First-principles data

formula	space group	system	theory	remark	result	experiment
In$_{5}$P$_{2}$As$_{2}$Sb	#8	-	MACE-MPA-0 (machine-learned potential)	-	polycrystalline shear modulus in the Voigt-Reuss-Hill approximation 21.73 GPa; E$_{Hill}$ 57.52 GPa; Poisson's ratio (Voigt–Reuss–Hill average) 0.323; empirically estimated Vickers hardness 3.282 GPa; speed of sound (longitudinal, polycrystalline) 4.030 km/s; S-wave velocity of the polycrystalline material 2.059 km/s	-
β-aluminum titanate	-	-	PBEsol+DMFT	-	long-time d-shell moment in the paramagnet (maximum over sites) 0.000 Bohr magnetons; largest instantaneous d-electron local moment 1.172 Bohr magnetons	-
Nb$_{2}$W$_{2}$S$_{5}$Se$_{3}$	#6	-	TM	-	D(E) averaged from about 0.4 eV below to about 0.4 eV above E$_{F}$ 0.505 states/eV per atom	-
HfSn$_{2}$PtS$_{8}$	#156	neutral Sn vacancy defect (site 1 of 2), 36-atom supercell, referenced to the pure elements	vdW-DF	doubtful: it includes the strain energy of another functional's geometry	ΔE$_{f}$ 2.76 eV	-
Sr8AuAs5	I-4	neutral C interstitial, 28-atom cell, from the pure elements	DFT-r2SCAN	-	ΔE$_{f}$ 3.28 eV	-
BiSbTe$_{3}$	-	freestanding sheet	DFT-r2SCAN	doubtful	ionization energy 5.30 eV	-
SrYPt$_{2}$P$_{2}$	#164	P-site As, substitution level 1/8	DFT-r2SCAN	-	D(E) averaged from about 0.4 eV below to about 0.4 eV above E$_{F}$ 0.293 states/eV per atom	-
TaCoTe5	Cmcm	sheet, 2 layers	r²SCAN+rVV10	-	work function Φ 5.06 eV	-
InGa$_{6}$As$_{6}$Sb	#8	Ga-site Sn (site 5 of 6), substitution level 1/18	DFT-r2SCAN	-	lattice parameter along the a axis 7.155 Å; b lattice parameter 4.133 Å; c-axis lattice parameter 23.66 Å; average distance from the dopant site to its 4 nearest neighbors 2.656 Å; volume change per atom 1.766 %	-
Sr3Zn2Al7	C2/m	neutral Al vacancy (7-fold site), 36-atom cell	DFT-PBEsol	-	D(E) averaged from about 0.4 eV below to about 0.4 eV above E$_{F}$ 0.401 states/eV per atom	-
Zr$_{2}$Sn$_{3}$Se$_{10}$	#12	-	HSE06+D3	-	lattice parameter along the a axis 23.38 Å; b lattice parameter 3.793 Å; c-axis lattice parameter 9.240 Å; ρ$_{calc}$ 5.540 g cm⁻³; mean NN distance 2.669 Å; ∠(a, c) of the conventional cell 103.6 deg	-
Te$_{2}$SeO$_{7}$	-	Te-site Bi in a sheet, substitution level 1/8	DFT-PBEsol	doubtful	ionization energy 7.55 eV	-
B19 TiAu	-	(100) surface, slab thickness = 13.8 Å	HSE12s	-	theoretical band gap E$_{g}$ 0.00 eV	-
Mg2ZnTe3	Cc	(010) surface, 20.1 Å film	PET-MAD-S 1.6 (machine-learned potential)	-	surface energy per unit area 0.36 J/m^2	-
NaCuP$_{6}$O$_{16}$	#12	-	N12	-	volume per atom 12.3 A^3/atom	-
TiPdNiAl	#216	-	DFT (LDA)	-	D(E) averaged from about 0.4 eV below to about 0.4 eV above E$_{F}$ 0.791 states/eV per atom	-
MgPb$_{4}$Se$_{5}$	#12	neutral Mg-on-Pb antisite defect (site 1 of 2), 30-atom supercell, referenced to the pure elements	DFT (LDA)	-	ΔE$_{f}$ -1.23 eV	-
MgY3Cu8	Cm	neutral Cu vacancy (site 4 of 4), 36-atom cell	DFT-r2SCAN	-	mean radial shift ⟨Δr⟩ of the defect's first neighbours (negative if inward) 0.009 Å; maximum displacement of a host atom from its unrelaxed position 0.225 Å	-
MgCoPd$_{6}$	#123	Pd-site Cd (next to 4 Mg and 8 Pd), substitution level 1/24	DFT-PBEsol	-	lattice parameter along the a axis 3.867 Å; c-axis lattice parameter 7.722 Å; average distance from the dopant site to its 12 nearest neighbors 2.799 Å; volume change per atom 0.895 %	-
Li₂ZnGeS₄	Pc, No. 7	Ga_Ge, 1 out of 4	DFT-HSE06	-	theoretical maximum bandgap in the neighbourhood of the Fermi energy 3.719 eV; theoretical gap between the highest occupied and lowest unoccupied levels 0.000 eV	undoped Li2ZnGeS4 (β, monoclinic, Pc): band gap = 3.49 eV
Rb$_{2}$Na$_{2}$Cd$_{2}$Te$_{3}$Se	#6	-	DFT-PBEsol	-	ρ$_{calc}$ 4.468 g cm⁻³; mean NN distance 2.988 Å; lattice parameter along the a axis 6.712 Å; b lattice parameter 6.678 Å; c-axis lattice parameter 8.128 Å; ∠(a, c) of the conventional cell 112.8 deg	-
HfMoO$_{4}$	#65	(100) surface, slab thickness = 10.0 Å	HSE12	-	theoretical band gap E$_{g}$ 0.00 eV	-
monoclinic lanthanum vanadate	-	La-site Ce, substitution level 1/4	PBEsol+U	-	total spin moment per cell 1 Bohr magnetons; largest on-site spin moment 0.980 Bohr magnetons	-
Rb4CaCdSn2	C2/m	-	SG4	-	theoretical band gap E$_{g}$ 0.00 eV	-
SnPtS3Se	C2/m	Al substituting for Pt, 1 in 8	PET-MAD-S 1.6 (machine-learned potential)	-	substitution energy E$_{sub}$ -1.33 eV	-
In4NP3	-	(11-20) film, about 10 Å thick, with Sb for the outermost P	DFT-HSE06	-	theoretical band gap E$_{g}$ 1.21 eV	-
niobium diarsenide (NbAs$_{2}$)	#12	As-site Al (8-fold site), substitution level 1/24	BEEF-vdW	doubtful: it includes the strain energy of another functional's geometry	substitution energy E$_{sub}$ 1.53 eV	-
SrAg4	I4/mmm	-	PET-OMAD-S (machine-learned potential)	-	volume per atom 22.2 A^3/atom	-
HfGeN$_{2}$O	#9	-	HSE03	-	theoretical band gap E$_{g}$ 4.56 eV	-
TaW3SSe7	Cm	-	rVV10	-	D(E) averaged from about 0.4 eV below to about 0.4 eV above E$_{F}$ 0.302 states/eV per atom	-
Nb$_{5}$Au$_{2}$	#139	neutral O interstitial, 35-atom supercell, Nb-rich conditions	DFT-PBEsol	-	ΔE$_{f}$ -3.51 eV	-
TiCu3Ni2	R3m	-	DFT-r2SCAN	-	volume per atom 12.0 A^3/atom	-